DFT results

1. AlGaNP [P3m1], (11-20) surface plane, 7.1 Å film: DFT-PBE average nearest-neighbor distance ⟨d<sub>NN</sub>⟩ 1.983 Å, film thickness (nucleus to nucleus) 6.369 Å, shortest interatomic distance 1.807 Å
2. Heusler MnNi2Sb [Fm-3m], (110) surface, 6.3 Å film: DFT-PBEsol average nearest-neighbor distance ⟨d<sub>NN</sub>⟩ 2.520 Å, film thickness (nucleus to nucleus) 4.607 Å, shortest interatomic distance 2.473 Å
3. palladium nickel germanide PdNiGe<sub>2</sub> [Pmc2<sub>1</sub>], (010) surface plane, 17.8 Å film: DFT (LDA) average nearest-neighbor distance ⟨d<sub>NN</sub>⟩ 2.369 Å, film thickness (nucleus to nucleus) 16.51 Å, shortest interatomic distance 2.321 Å
4. Mo<sub>2</sub>S<sub>4</sub>Te<sub>2</sub>W, nanosheet: DFT-PBEsol average nearest-neighbor distance ⟨d<sub>NN</sub>⟩ 2.454 Å, thickness t measured between outermost atomic centres 3.931 Å, lattice parameter a 3.259 Å, unit-cell edge length b 16.72 Å, average distance from Te to its 3 nearest neighbors 2.704 Å
5. eta-AuSn4 [Ccce], (001) surface, 6.7 Å film: DFT-PBE average nearest-neighbor distance ⟨d<sub>NN</sub>⟩ 2.740 Å, film thickness (nucleus to nucleus) 4.908 Å, shortest interatomic distance 2.726 Å
6. RuCoAl2 [P4/mmm], (110) surface, 4.1 Å film: DFT-PBEsol average nearest-neighbor distance ⟨d<sub>NN</sub>⟩ 2.432 Å, film thickness (nucleus to nucleus) 2.202 Å, shortest interatomic distance 2.403 Å
7. iron oxide Fe<sub>2</sub>O<sub>3</sub> [R-3c], (0001) surface plane, 8.9 Å film: DFT-PBE average nearest-neighbor distance ⟨d<sub>NN</sub>⟩ 1.875 Å, film thickness (nucleus to nucleus) 7.922 Å, shortest interatomic distance 1.814 Å
8. ordered W<sub>0.5</sub>Mo<sub>0.5</sub>O<sub>2</sub> [Cm], nanosheet, 1 layer: PBE+D3(BJ) average nearest-neighbor distance ⟨d<sub>NN</sub>⟩ 2.031 Å, thickness t measured between outermost atomic centres 2.465 Å, lattice parameter a 2.820 Å, unit-cell edge length b 4.884 Å